| Compound | Symmetry | Method | Result |
|---|---|---|---|
| Fe6IrGe | P4/mmm | r2SCAN with spin–orbit coupling | orbital contribution to the Ir magnetic moment with spins oriented along the c axis 0.111 Bohr magnetons; orbital magnetic moment of iridium with spins along the a axis 0.117 Bohr magnetons |
| Ti<sub>2</sub>VZn<sub>2</sub> | C2/m, #12 | r2SCAN with spin–orbit coupling | V orbital moment for magnetization along [0.01 1 0.01] -0.020 Bohr magnetons; V orbital moment for magnetization along [−0.60 0.03 1] -0.018 Bohr magnetons |